Computed values

With transition-state theory on optB88-vdW//r2SCAN+rVV10 (no better than guessing on published processes), we obtain for the initial uptake of HfCl4 with no inhibitor on wurtzite CoO(0001) with 5.7 bridging OH per nm² (a model of cobalt's native oxide) versus amorphous SiO2 with 4.1 OH per nm² (precursor partial pressure 10 Pa) (remark: r2SCAN+rVV10 missed its lab check on sticking probabilities; first steps on ideal surfaces, not a film's selectivity; one patch of a glass that a learned potential made; the slab has a lower form; this approach missed its lab check on selectivity; this method nearly closes the oxide's gap; uptake on oxidised Co may be too high) a log10(rate on oxidised Co / rate on SiO2) at 150 °C of 0.0, a log10(rate on oxidised Co / rate on SiO2) at 250 °C of 0.0 and a log10(rate on oxidised Co / rate on SiO2) at 350 °C of 0.1.